With r²SCAN+DMFT on the frontier bands at 600 K, paramagnetic, we obtain for tetragonal CrO6Ti2 (space group P-42_1m, no. 113) (bands: r2scan, kelvin: 600) a long-lived local moment from DMFT on the frontier bands of 2 μ_B.